## Mo₂SiO₆ [P2₁/c]
r2SCAN results
total magnetic moment per atom: 0.0 Bohr magnetons per atom